compound & space group & system & functional & remark & result & experiment \\
\hline
Fe₂Rh₆B (111) & Fm-3m, #225 & 8.9 Å slab & DFT-HSE06 & - & density of electronic states g(E) within roughly 0.2 eV on either side of the Fermi level 0.393 states/eV per atom; spin polarization near the Fermi level 0.73 %; max. atomic spin moment m_s 3.800 μB & - \\
CdInSbSe & - & (11-20) film, about 9 Å thick (on the ordered crystal's own axes) & DFT-r2SCAN & - & calculated band gap 1.5 eV & - \\
Ni₃PdAu₂Zn₂ & Fmmm, #69 & - & SevenNet-l3i5 (machine-learned potential) & - & Hill shear modulus 42.75 GPa; Young's modulus (Voigt–Reuss–Hill average) 116.8 GPa; ω_max(Γ) of the simulation cell 229.8 cm⁻¹; ν (Hill average) 0.366; aggregate compressional wave velocity V_P 4.130 km/s; isotropic aggregate V_S 1.898 km/s & - \\
Cs₂IrOCl₅ & Cmcm, #63 & - & DFT-r2SCAN & - & max. atomic spin moment m_s 0.840 μB & - \\
TiVCrMn (110) & P4mm, #99 & 10.2 Å slab & DFT-r2SCAN & doubtful: the cells may be in different spin or electronic states, so their differences needn't come from the stated change & γ_surf 2.9 J m⁻² & - \\
pyrochlore In₂Ge₂O₇ & - & - & DFT-HSE06 & - & calculated largest energy gap near the Fermi level 3.090 eV; calculated energy gap between occupied and unoccupied states 3.090 eV & In2Ge2O7 (C2/m): band gap 4.43 eV \\
Ta₂CN (11-20) & P3m1, #156 & 4.8 Å slab & DFT (LDA) & - & E_vac − E_F 4.1 eV & - \\
SnBiSbTe₄ & P2/m, #10 & - & HISS & - & calculated band gap 0.8 eV & - \\
Fr₂Na₃I₅ & C2/m, #12 & - & DFT-r2SCAN & - & wavenumber of the lowest-lying optical phonon at the Brillouin zone centre (negative if imaginary) 27.99 cm⁻¹ & - \\
Li₂BaTiO₄ & I-42m, #121 & neutral Ti vacancy defect, 32-atom supercell & DD-r²SCANH & doubtful & calculated largest energy gap near the Fermi level 4.170 eV & - \\
TaSi₂ & P3₁12, #151 & Cr substituting for Ta, 1 of 9 replaced & GAM & - & density of electronic states g(E) within roughly 0.4 eV on either side of the Fermi level 0.334 states/eV per atom & - \\
ordered PbS₀.₂₅Se₀.₇₅ (001) & P2₁/m, #11 & 12.1 Å slab & DFT-HSE06 & - & nearest-neighbor distance averaged over all atoms 2.810 Å; extent of the slab's atomic coordinates along the surface normal 9.093 Å; minimum nearest-neighbour distance 2.714 Å & - \\
Ru₅Pt (11-20) & P-6m2, #187 & 8.1 Å slab & OFR2 & doubtful: it includes the strain energy of another functional's geometry & γ_surf 3.4 J m⁻² & - \\
La2GeI2 & R-3m & Te substituting for I, 7.14% Te & rev-vdW-DF2 & - & a 4.444 Å; c 32.39 Å; average distance from the dopant site to its 3 nearest neighbors 3.136 Å; relative change in volume per atom -0.412 % & - \\
YFeB & P4/nmm, #129 & - & DFT-HSE06 & doubtful: it includes the strain energy of another functional's geometry & heat of formation -0.1 eV atom⁻¹ & - \\
La₈SiGeP₄Se₂ & P-1, #2 & - & PET-MAD-S 1.6 (machine-learned potential) & - & Hill shear modulus 36.92 GPa; Young's modulus (Voigt–Reuss–Hill average) 92.69 GPa; ω_max(Γ) of the simulation cell 254.4 cm⁻¹; La₄GeP₂Se–La₄SiP₂Se mixing energy (P-1 endmembers as reference) 1.105 meV atom⁻¹; ν (Hill average) 0.255; aggregate compressional wave velocity V_P 4.548 km/s & - \\
Ge2Si5C & P3m1 & Ga substituting for Si (site 3 of 5), 20% Ga & HSEsol & - & density of electronic states g(E) within roughly 0.4 eV on either side of the Fermi level 0.119 states/eV per atom & - \\
AgInHfS₃ (110) & Cmcm, #63 & 7.0 Å slab & DFT-r2SCAN & - & electron affinity 4.1 eV & - \\
MgNiO₃ (100) & Pnma, #62 & 7.7 Å slab & DFT-r2SCAN & - & nearest-neighbor distance averaged over all atoms 1.847 Å; extent of the slab's atomic coordinates along the surface normal 6.805 Å; minimum nearest-neighbour distance 1.745 Å & - \\
TiRh₅Zn₂ (100) & I4/mmm, #139 & 7.8 Å slab & DFT-HSE06 & - & density of electronic states g(E) within roughly 0.2 eV on either side of the Fermi level 0.491 states/eV per atom & - \\
Cs₄PtO₄ (010) & C2/m, #12 & 13.2 Å slab & DFT-r2SCAN & - & E_vac − E_F 3.3 eV & - \\
AlOCl & Pca21 & - & MACE-MPA-0+D3(BJ) (machine-learned potential) & - & heat of formation -2.5 eV atom⁻¹ & AlOCl (orthorhombic): formation enthalpy -793.3 kJ/mol (298 K) \\
UCd2O5 & C2/c & neutral U interstitial, 32-atom cell, from the pure elements & DFT-PBEsol & - & defect formation energy -2.4 eV & - \\
Ca4InSb & P4/mmm & (101) surface, 8.6 Å film & DFT-r2SCAN & - & nearest-neighbor distance averaged over all atoms 3.200 Å; extent of the slab's atomic coordinates along the surface normal 6.436 Å; minimum nearest-neighbour distance 3.131 Å & - \\
YFe6Ga6 & Immm & neutral Y-on-Fe antisite (site 1 of 2), 26-atom cell & HSEsol & - & density of electronic states g(E) within roughly 0.4 eV on either side of the Fermi level 0.382 states/eV per atom; spin polarization near the Fermi level -24.21 %; net μ_spin per cell 26.41 μB; max. atomic spin moment m_s 2.960 μB & - \\
MoRu₂Ni₂ (110) & I4mm, #107 & 5.5 Å slab & DFT-r2SCAN & - & nearest-neighbor distance averaged over all atoms 2.496 Å; extent of the slab's atomic coordinates along the surface normal 3.853 Å; minimum nearest-neighbour distance 2.446 Å & - \\
NbMo₃SSe₇ & P3m1, #156 & Sb substituting for S, 1 of 4 replaced & rVV10 & - & ΔE_sub 2.1 eV & - \\
VFe₂Pt₉ & P4/mmm, #123 & neutral vanadium on the Fe site, 48-atom supercell & DFT-PBEsol & - & density of electronic states g(E) within roughly 0.4 eV on either side of the Fermi level 1.124 states/eV per atom; spin polarization near the Fermi level -18.74 %; net μ_spin per cell 34.74 μB; max. atomic spin moment m_s 3.342 μB & - \\
Ta₅Au (100) & Cmmm, #65 & 5.1 Å slab & HISS & - & E_vac − E_F 3.9 eV & - \\
monoclinic ZrO₂ & P2₁/c, #14 & In substituting for Zr, 1 of 16 replaced & DFT-r2SCAN & - & net μ_spin per cell 1 μB; max. atomic spin moment m_s 0.118 μB & - \\
NbW2Mo & Fm-3m & Ta substituting for Nb, 25% Ta & MS-B86bl & - & density of electronic states g(E) within roughly 0.4 eV on either side of the Fermi level 0.432 states/eV per atom & - \\
In₃NP₂ & I-4m2, #119 & Fe substituting for In (next to 2 N and 2 P), 1 of 15 replaced & r²SCAN+rVV10 & - & calculated energy gap between occupied and unoccupied states 0.000 eV & - \\